Simulation summary

Pt3Te8 (R-3, No. 148) by PBEsol => logarithmic average phonon frequency ω_log with spin-orbit coupling 10.4 meV, London penetration depth λ_L in the clean limit, including SOC 69 nm, ξ_clean (incl. spin-orbit coupling) 161 nm, superconducting gap variation over the Fermi surface with SOC 46 %, λ⟨ω²⟩ with SOC 93 meV²
AcMg (Pm-3m) by PBEsol => logarithmic average phonon frequency ω_log with spin-orbit coupling 9.0 meV, London penetration depth λ_L in the clean limit, including SOC 67 nm, ξ_clean (incl. spin-orbit coupling) 366 nm, superconducting gap variation over the Fermi surface with SOC 44 %, λ⟨ω²⟩ with SOC 87 meV²
LaRhSn (P-62m, No. 189) by PBEsol => logarithmic average phonon frequency ω_log with spin-orbit coupling 11.3 meV, London penetration depth λ_L in the clean limit, including SOC 99 nm, ξ_clean (incl. spin-orbit coupling) 57 nm, superconducting gap variation over the Fermi surface with SOC 39 %, λ⟨ω²⟩ with SOC 116 meV²
ZrTaC2 (R-3m, No. 166) by PBEsol => logarithmic average phonon frequency ω_log with spin-orbit coupling 32.7 meV, London penetration depth λ_L in the clean limit, including SOC 40 nm, ξ_clean (incl. spin-orbit coupling) 256 nm, superconducting gap variation over the Fermi surface with SOC 26 %, λ⟨ω²⟩ with SOC 1209 meV²
Ir3Cu (Pm-3m, No. 221) by PBEsol => logarithmic average phonon frequency ω_log with spin-orbit coupling 12.4 meV, London penetration depth λ_L in the clean limit, including SOC 54 nm, ξ_clean (incl. spin-orbit coupling) 16 nm, superconducting gap variation over the Fermi surface with SOC 43 %, λ⟨ω²⟩ with SOC 218 meV²
Nb3Se2 (I4/mmm) by PBEsol => logarithmic average phonon frequency ω_log with spin-orbit coupling 17.8 meV, London penetration depth λ_L in the clean limit, including SOC 55 nm, ξ_clean (incl. spin-orbit coupling) 3585 nm, λ⟨ω²⟩ with SOC 151 meV²
anti-ThCr2Si2-type La2BiO2 by PBEsol => logarithmic average phonon frequency ω_log with spin-orbit coupling 4.8 meV, London penetration depth λ_L in the clean limit, including SOC 70 nm, ξ_clean (incl. spin-orbit coupling) 2488 nm, λ⟨ω²⟩ with SOC 50 meV²
Ta2WOs (Fm-3m) by PBEsol => logarithmic average phonon frequency ω_log with spin-orbit coupling 18.4 meV, λ⟨ω²⟩ with SOC 66 meV²
Ta2Te2Se (P2_1/m, No. 11) by PBEsol => logarithmic average phonon frequency ω_log with spin-orbit coupling 9.4 meV, London penetration depth λ_L in the clean limit, including SOC 126 nm, ξ_clean (incl. spin-orbit coupling) 490 nm, λ⟨ω²⟩ with SOC 78 meV²
Nb2Te (P4/nmm, No. 129) by PBEsol => logarithmic average phonon frequency ω_log with spin-orbit coupling 14.9 meV, London penetration depth λ_L in the clean limit, including SOC 116 nm, ξ_clean (incl. spin-orbit coupling) 13 nm, superconducting gap variation over the Fermi surface with SOC 34 %, λ⟨ω²⟩ with SOC 315 meV²